{"formula": "Sc2BiSbO8", "sg": "Cmmm", "xc": "BLYP", "average volume per atom [Å3/atom]": 13.5}
{"formula": "PtPdNi2Si2", "sg": "P3m1", "xc": "HSEsol", "computed VBM–CBM gap [eV]": 0.00}